First-principles data

Crystal	Space group	Case	Theory	Remark	Result
C6H12Se2	P-1	-	r2SCAN+D3(BJ)	-	volume 10.4 Å³ per atom
CaNiO2	P4/mmm	at 12 GPa	r2SCAN meta-GGA	-	mean magnitude of the group velocity on the Fermi surface 2.234 10⁵ m/s; largest atomic spin magnetic moment 0.153 Bohr magnetons
MgAl$_{10}$O$_{16}$	R3m, No. 160	uniaxial [1$\bar{1}$00] strain of +1.6%	evGW0@r2SCAN	-	calculated direct band gap 7.924 eV
Ta2NbW8	C2/m	at 3 GPa	DFT (PBEsol)	-	N(E) within ~0.4 eV of E$_{F}$ 0.417 states/eV per atom
NbWS$_{2}$Se$_{2}$	P$\bar{3}$m1, No. 164	-	r2SCAN+D3(BJ)	-	N(E) within ~0.4 eV of E$_{F}$ 0.364 states/eV per atom; polycrystalline shear modulus in the Voigt-Reuss-Hill approximation 34.21 GPa; VRH Young's modulus 85.30 GPa; elastic stiffness coefficient c$_{11}$ 198.3 GPa; elastic stiffness coefficient c$_{12}$ 56.91 GPa; elastic stiffness coefficient c$_{13}$ 8.29 GPa
C$_{14}$H$_{12}$Br$_{4}$	P$\bar{1}$, No. 2	at 0.5 GPa	r2SCAN+D3(BJ)	-	calculated direct band gap 2.789 eV
In$_{3}$GaAl$_{2}$Sb$_{6}$	C222, No. 21	-	HSE06 hybrid DFT	-	calculated bandgap energy 0.83 eV
HfPt2SSe5	Cm	-	PET-OMAD-S+D3(BJ) (machine-learned potential)	doubtful: it relaxed to a cell whose proportions differ from the given one's by over 8%	volume 19.7 Å³ per atom
scheelite-type SrMoO$_{4}$	-	-	rVV10	-	electron band mass 2.40 m₀
C$_{5}$H$_{12}$N$_{2}$S	P2$_{1}$/c, No. 14	at 2 GPa	r2SCAN+D3(BJ)	-	lowest Γ-point phonon frequency excluding acoustic modes (imaginary reported as negative) 50.21 cm⁻¹
La2GeBr2	P-3m1	-	TPSSh	-	calculated direct band gap 0.831 eV
SrCuO6I	P-31c	-3% biaxial strain in the (0001) plane	r2SCAN meta-GGA	-	length of lattice vector a 4.990 Å; unit-cell parameter c 11.06 Å; density ρ 5.208 g/cm3; average nearest-neighbor distance 1.949 Å; d$_{min}$(Sr–first shell) 2.511 Å; maximum first-shell Sr–neighbour separation r$_{max}$ 2.511 Å